When the second intermediate in the aqueous oxidation of the Ga-As bond of Ga(OH)2(H2O)-AsH2 (a cluster model of GaAs) by HO2⁻ (3 further explicit waters, etchant at 1 mol/L, multistep oxidation; at this point: with the bond whole and no new group other than water on the metal after the oxidant has split) is calculated with B3LYP-D4/C-PCM, the Ga-As bond distance (bond to the leaving group) is 2.495 Å.